Calculated properties

Compound, Case, Theory, Ionization potential [eV]
ZnO, 2D sheet, RPBE, 3.79